DFT results

According to r2SCAN, YHf2B6 (P6/mmm, #191) has a reflectance (633 nm) of 44 % and a reflectivity difference ΔR between polarisations at λ = 633 nm of 6 points.